Calculated properties

When the (110) facet of cubic GdNi2Sn intermetallic (No. 225) (slab: large) is calculated with RPBE, the E_ads of COOH (RPBE) is -1.74 eV, the E_ads of HCOO (RPBE) is -2.74 eV and the RPBE adsorption energy difference (COOH minus HCOO) is 1.004 eV.

When the (110) facet of tetragonal FeCo2 intermetallic (No. 123) is calculated with RPBE, the E_ads of COOH (RPBE) is -0.68 eV, the E_ads of HCOO (RPBE) is -1.34 eV and the RPBE adsorption energy difference (COOH minus HCOO) is 0.662 eV.